Computed values

r2SCAN predicts that TiTaH3 (Pmm2) has a net spin moment of 0.0 μB per atom. PBE predicts that Y3Si2 (P4/mbm) has a crystal density of 4.51 g/cm³, a formation energy ΔEcp relative to the most competing phases of 23 meV per atom, an energy of cohesion of 5.07 eV atom⁻¹ and a Fermi-level density of states of 0.91 per eV per atom. r²SCAN+rVV10 gives KTlCl2 (P4/mmm) an average volume per atom of 31 A^3/atom. PBEsol gives ThOTe (P4/nmm) a formation energy per atom of -2.7 eV atom⁻¹.